We ran r2SCAN on r2SCAN+rVV10 geometries on a surface Rh atom (bonded to 9 Rh, and to Cu of the adsorbate; level with the adsorbate-free surface's top heavy atom; one of 3 alike) beside the adsorbed product of the step Cu(acac)2 → Cu(acac)* + acac* on clean Rh(111) surface (surface concentration Γ = 1.01 nm⁻²) (remark: the product may have lower forms) and found that its ground-state Bader charge of Rh is -0.04 e, its Bader charge of Rh with the core hole (hole charge included) is -0.16 e and its range of initial-state Rh 3d5/2 core-level shifts among like atoms (max − min) is 0.08 eV. When Sc-O bond breaking by HF(aq) plus H3O⁺(aq) in Sc2O3 modeled as a Sc(OH)F(H2O)-OSc(OH)2(H2O) cluster (with 3 extra waters treated explicitly, 1 mol L⁻¹ preassembled etchant, metal first coordinates the incoming group) is calculated with LC-ωPBE-D3(BJ)/SMD//B3LYP-D4 (remark: this method missed its lab check; the change with temperature is unreliable; another path, with a much lower barrier, may be taken instead; the metal has fewer neighbors than in many solids, so may react far more easily than its film; the metal may hold too few waters; ωB97M-V's barriers on metals are below measured ones; forms with a further bridge, which can be much lower, were left out), the lg(k/s⁻¹) per bond from Eyring theory at 80 °C and c(preassociated etchant) = 1 mol/L is 6.4. We ran r2SCAN + T-matrix and Boltzmann transport on a Mn atom occupying a Ga lattice site (Mn_Ga) in gallium antimonide (q = -1, S = 5/2, without phonon–carrier scattering, n_def = 1×10²⁰ cm⁻³) (remark: this method missed its lab check on dopants that give free carriers; the defect's scattering is probably a little low; leaves out scattering by the defect's spin or reorientation) and found that its mean phonon relaxation rate due to defect scattering at 0.5 THz is 0.082 ns⁻¹, its mean phonon relaxation rate due to defect scattering at 1 THz is 2.4 ns⁻¹, its mean phonon relaxation rate due to defect scattering at 1.5 THz is 35 ns⁻¹, its mean phonon relaxation rate due to defect scattering at 2 THz is 29 ns⁻¹ and its mean phonon relaxation rate due to defect scattering at 3 THz is 2.8 ns⁻¹. We ran HISS on interstitial H in amorphous InGaZnO4 (168-atom sample no. 8) (remark: a learned potential made the glass; the activation energy is too high, to judge by measurements; corrected for the glass's own relaxation) and found that its percolation threshold energy for long-range hopping above the most stable site, charge state +1 is 1.38 eV.